DFT-HSE06 run on near-interface O vacancy with 2 N substituting for 2 adjacent O in model 2 of a-SiO2 on a-InGaZnO4, 0.4 Å deep in a-SiO2, measured from interface 1 (remark: one site in one model; shallow levels aren't counted; a nearby site is lower; a lower state of another sort isn't counted; includes a wider rearrangement of the stack) finished: stable charge with the Fermi level at the VBM of amorphous InGaZnO4 = 1 e, stable charge with the Fermi level at the CBM of amorphous InGaZnO4 = 0.00 e
TASK run on O vacancy near the amorphous Al2O3/amorphous InGaZnO4 interface, 0.2 Å deep in a-InGaZnO4, measured from interface 1 (remark: one site in one model; shallow levels aren't counted; a lower structure may be missing) finished: stable charge with the Fermi level at the VBM of amorphous InGaZnO4 = 2 e, stable charge with the Fermi level at the CBM of amorphous InGaZnO4 = 0.00 e